DFT results

compound; symmetry; case; functional; calculated band gap [eV]
SnHfPb2O6; P4mm; P4mm-ordered, unlike-pair fraction 33%; HSE06@PBE; 3.59